When randomly distributed substitutional Co on Si sites in cobalt disilicide [Fm-3m] (2.9 per 100 lattice sites, or 4% of the Si sites, begun with parallel moments, atoms at rest, averaged over directions, two spin channels in parallel) is calculated with LDA + Kubo-Greenwood on PBEsol geometries (remark: spin mixing could raise it), the residual resistivity is 76.9 μΩ cm and the residual resistivity per defect concentration is 27 μΩ cm per % of sites.
When structurally amorphous Ni36Al24C40 (melt-quenched, atoms at rest) is calculated with LDA + Kubo-Greenwood on PBEsol geometries (remark: the same calculation in r2SCAN missed its lab check on glasses; some light atoms bonded to each other; not fully relaxed; a learned potential made the glass), the residual resistivity is 281 μΩ cm.
When randomly distributed substitutional Al on Si sites in nickel monosilicide [Pnma] (12.0 per 100 lattice sites, or 24% of the Si sites, atoms at rest, averaged over directions) is calculated with r2SCAN + Kubo-Greenwood on PBEsol geometries (remark: over 15% unsure, as the sampled cells differ; the extrapolation to zero broadening is over 20% unsure; a cell changed shape, which a film might not allow), the residual resistivity is 21.5 μΩ cm and the residual resistivity per defect concentration is 1.8 μΩ cm per % of sites.
When anti-site disordering in rhodium silicide [Pnma] (long-range order parameter 0.50, where 1 is ordered and 0 random, atoms at rest, averaged over directions) is calculated with PBEsol + Kubo-Greenwood (remark: not checked against measurements; the lattice partly rebuilt itself on relaxing; a cell changed shape, which a film might not allow; not fully relaxed), the residual resistivity is 250 μΩ cm.
When randomly distributed substitutional W on Ta sites in ditantalum nitride [P-3m1] (12.1 per 100 lattice sites, or 18% of the Ta sites, atoms at rest, averaged over directions) is calculated with LDA + Kubo-Greenwood on PBEsol geometries, the residual resistivity is 25.7 μΩ cm and the residual resistivity per defect concentration is 2.1 μΩ cm per % of sites.
We ran r2SCAN + Kubo-Greenwood on PBEsol geometries on randomly distributed substitutional Cu on Ni sites in nickel monoaluminide [Pm-3m] (11.8 per 100 lattice sites, or 24% of the Ni sites, atoms at rest, averaged over directions) and found that its residual resistivity is 6.7 μΩ cm and its residual resistivity per defect concentration is 0.57 μΩ cm per % of sites.
We ran PBEsol + Kubo-Greenwood on randomly placed Mg atoms on Ru sites in Ru [P63/mmc] (3.1 per 100 lattice sites, atoms at rest, averaged over directions) and found that its residual resistivity is 18.9 μΩ cm and its residual resistivity per defect concentration is 6.0 μΩ cm per % of sites.
When randomly distributed substitutional F on Mo sites in trimolybdenum silicide [Pm-3n] (6.2 per 100 lattice sites, or 8% of the Mo sites, atoms at rest, averaged over directions) is calculated with r2SCAN + Kubo-Greenwood on PBEsol geometries (remark: many defects may have changed form on relaxing), the residual resistivity is 107 μΩ cm and the residual resistivity per defect concentration is 17 μΩ cm per % of sites.
We ran PBEsol + Kubo-Greenwood on randomly placed W atoms on Al sites in Al3Sc [Pm-3m] (5.8 per 100 lattice sites, or 8% of the Al sites, atoms at rest, averaged over directions) and found that its residual resistivity is 124 μΩ cm and its residual resistivity per defect concentration is 21 μΩ cm per % of sites.
When antisite disorder in RuAl [Pm-3m] (long-range order parameter 0.00, where 1 is ordered and 0 random, begun with parallel moments, atoms at rest, averaged over directions, two spin channels in parallel) is calculated with r2SCAN + Kubo-Greenwood on PBEsol geometries (remark: not checked against measurements; spin mixing could raise it; a cell changed shape, which a film might not allow; it may no longer have this structure; this functional tends to overestimate metals' moments; relaxed without spin), the residual resistivity is 193 μΩ cm.
We ran LDA + Kubo-Greenwood on PBEsol geometries on randomly distributed substitutional I on Cu sites in copper [Fm-3m] (5.8 per 100 lattice sites, atoms at rest, averaged over directions) (remark: the lattice partly rebuilt itself on relaxing; a cell changed shape, which a film might not allow; not fully relaxed) and found that its residual resistivity is 48.0 μΩ cm and its residual resistivity per defect concentration is 8.3 μΩ cm per % of sites.
When antisite disorder in Ni3Al [Pm-3m] (long-range order parameter 0.90, where 1 is ordered and 0 random, begun with parallel moments, atoms at rest, averaged over directions, two spin channels in parallel) is calculated with PBEsol + Kubo-Greenwood (remark: not checked against measurements; spin mixing could raise it; spin-orbit coupling, which is left out, would probably raise it; functionals differ widely on it; any ferromagnetism of this host is weak, and may not be real), the residual resistivity is 49.3 μΩ cm.